First-principles data

WMoO6 (Imma), at 6 GPa by BLYP => calculated E_gap 0.28 eV
SnSiS4 (P2) by MACE-MPA-0 (machine-learned potential) => Hill shear modulus 6.50 GPa, E_VRH 17.73 GPa, Poisson's ratio (Hill) 0.364, polycrystalline longitudinal sound velocity 3.216 km s⁻¹, polycrystalline transverse sound velocity 1.488 km s⁻¹, Debye temperature derived from elastic moduli 168.6 K
Ti3SrBa2O9 (Cmmm, no. 65) by DFT-PBEsol (remark: doubtful) => harmonic mean of the directional hole effective masses 1.137 m_e
PtPdSi2 (P21/m, no. 11), -1% uniaxial strain along [010] by PET-OMat-S (machine-learned potential) => strain energy Es 0.576 meV atom⁻¹, applied uniaxial stress (σ > 0 for tension) -1.190 GPa
ordered PbTi0.5Zr0.5O3 (Fm-3m, no. 225) by DFT-PBEsol (remark: doubtful: it includes the strain energy of another functional's geometry) => enthalpy of formation -2.45 eV per atom
RuPtGeSi (P21) by MACE-MPA-0+D3(BJ) (machine-learned potential) => average volume per atom 13.8 Å³ per atom
Ni6ZrGe3Si3 (P-6m2, no. 187) by PET-OMat-S (machine-learned potential) => lowest optical-branch frequency at the BZ center (negative for an imaginary mode) -87.88 cm⁻¹
BiSbS3 (R3m, no. 160) by DFT-PBEsol (remark: doubtful: it includes the strain energy of another functional's geometry) => enthalpy of formation -0.32 eV per atom
Hf4C3N (R-3m, no. 166) by PET-OMat-S (machine-learned potential) => enthalpy of formation -1.26 eV per atom
Zn5FeO6 (Cm, no. 8) by PBEsol+U => magnetization M 0.33 μ_B/atom
In2Ga2N3Sb (P3m1) by r²SCAN+rVV10 => calculated E_gap 0.00 eV
TiAl3-type Pd3Ta by DFT-PBEsol => density of states N(E) averaged over approximately EF ± 0.2 eV 0.356 states/eV per atom, mean Fermi velocity ⟨vF⟩ 5.331 10⁵ m/s, intraband plasma frequency ωp (isotropic average) 4.479 eV, ab-plane unscreened plasma frequency 4.665 eV, c-axis Drude plasma frequency 4.081 eV, (ρλ)_avg over directions 14.80 10⁻¹⁶ Ω m²
ordered Sn0.375Si0.125Ge0.5 (P3m1, no. 156) by PBE+D3+SOC => density of states N(E) averaged over approximately EF ± 0.2 eV 0.080 states/eV per atom
spinel CdIn2Se4 (Fd-3m) by PET-OMat-S (machine-learned potential) => average volume per atom 27.7 Å³ per atom
ZnScInO4 (R3m, no. 160) by DFT-PBE => calculated E_gap 1.82 eV
ordered Al0.75In0.25N (Pm-3m, no. 221) by DFT-PBEsol => electron effective mass m* 0.35 m_e
KYSn2O6 (Amm2), at 7.5 GPa by DFT-r2SCAN => electron effective mass m* 0.27 m_e
Ga5AlAs6 (Cm) by revPBE => electron effective mass m* 0.02 m_e
KTaO3 (potassium tantalate) (Pm-3m, no. 221), -4.5% uniaxial strain along [111], other dimensions held by HSE06@PBE => calculated E_gap 3.80 eV; vs experiment: unstrained KTaO3 (perovskite, Pm-3m): band gap = 3.5 eV (approximate)
ordered Ge0.25Si0.75O2 (C2, no. 5), +2% biaxial strain in the (001) plane by DFT-r2SCAN => average volume per atom 15.0 Å³ per atom
body-centered cubic molybdenum by DFT-r2SCAN => density of states N(E) averaged over approximately EF ± 0.2 eV 0.571 states/eV per atom, mean Fermi velocity ⟨vF⟩ 8.248 10⁵ m/s, Hill shear modulus 125.8 GPa, E_VRH 327.3 GPa, single-crystal elastic constant C11 492.4 GPa, single-crystal elastic constant C12 165.9 GPa; vs experiment: shear modulus = 126 GPa (bcc), Young's modulus = 329 GPa (wire), C11 = 440.8 GPa (bcc, single crystal, 298 K), C12 = 172 GPa (cubic, single crystal, 298 K, adiabatic)
VTiO4 (P-421m, no. 113), +3% uniaxial strain along [110] by SevenNet-l3i5 (machine-learned potential) => average volume per atom 10.7 Å³ per atom
Sc2InN3 (P3m1, no. 156) by DFT (LDA) => average volume per atom 14.2 Å³ per atom
Mn3Co6In2Sb (P-3m1) by DFT-PBE => largest atomic spin magnetic moment 3.093 Bohr magnetons